DFT results

Calculations on BaMg4Ga2Sn (P4/mmm) with HSE06 yield a stiffness matrix element C33 of 76.22 GPa, a stiffness matrix element C44 of 36.04 GPa, a Poisson's ratio νH in the Hill approximation of 0.211, a polycrystalline longitudinal sound velocity of 4.502 km/s, a transverse sound velocity vt of the polycrystalline aggregate of 2.724 km/s and an elastic-constant Debye temperature TD of 302.7 K. With HSE06, we obtain for SrCaO4 (C2) (-3% biaxial strain in the (001) plane) a V/N of 13.6 A^3/atom. Calculations on Al7GaC2O8 (Cm, monoclinic) with PBEsol yield an electron effective mass m* of 0.37 m_0. Calculations on Ti2AlC (R-3m) with HISS (remark: without LO-TO splitting) yield a highest phonon wavenumber at q = 0 (without LO–TO splitting) of 683 cm⁻¹. Calculations on Si4C3Ge (P-43m, cubic) (+1.5% isotropic strain within the (001) plane) with PBEsol (remark: doubtful) yield a room-temperature resistivity of 42.0 μΩ·cm. Calculations on AgHg2BSe4 (I-4) (+1.6% biaxial strain in the (001) plane) with r²SCAN yield a V/N of 24.4 A^3/atom. Calculations on CrB3 (R-3m) with PET-OMAD-S (machine-learned potential) yield a G_Hill of 162.7 GPa, a polycrystalline Young's modulus (Hill) of 403.9 GPa, a stiffness matrix element C11 of 521.8 GPa, a stiffness matrix element C12 of 229.3 GPa, a stiffness matrix element C13 of 167.9 GPa and a stiffness matrix element C33 of 292.0 GPa. Calculations on GaB3N3P (R3m, rhombohedral) with r²SCAN (remark: without LO-TO splitting) yield a highest phonon wavenumber at q = 0 (without LO–TO splitting) of 1183 cm⁻¹. Calculations on Ca2RuNiGe2 (P-4m2, tetragonal) with PBEsol yield an enthalpy of formation of -0.55 eV per atom. Calculations on In3AlAs3Sb (Pmm2) with r²SCAN yield a lowest ω_opt(Γ) (< 0 if imaginary) of 52.16 cm⁻¹. Calculations on YAgSSe (P2_1, monoclinic) with r²SCAN yield an a of 4.184 Å, a cell length b of 6.665 Å, a c lattice constant of 6.666 Å, a mass density of 5.500 g cm⁻³, an average nearest-neighbor distance of 2.668 Å and a cell angle beta (conventional cell) of 91.06 °. With r²SCAN, we obtain for NaYRuH6 (F-43m) (-0.8% biaxial strain in the (111) plane) a low-frequency dielectric constant of 11.6.